Computed values

We ran MACE-MPA-0 (machine-learned potential) on tetragonal LuCuNiGe2 (lutetium copper nickel germanide) (I-4m2) and found that its bulk modulus B_0 is 121 GPa.